{"formula": "tetragonal CaAl2Se4(1 0 0) slab", "sg": "I422", "case": "d_slab = 3.7 Å", "xc": "SCAN", "remark": "doubtful: it includes the strain energy of another functional's geometry", "surface energy [J/m2]": 0.2}